{"formula": "triclinic CsPbInBr5Cl", "sg": "No. 1", "xc": "WC", "remark": "doubtful: it includes the strain energy of another functional's geometry", "energy relative to the composition-weighted average of CsPbInCl6 and CsPbInBr6 in their P312 forms [meV per atom]": -0.219}